formula & symmetry & theory & bulk modulus B [GPa] \\
\hline
Cs2AgCl & Cmcm, no. 63 & PBEsol & 10 \\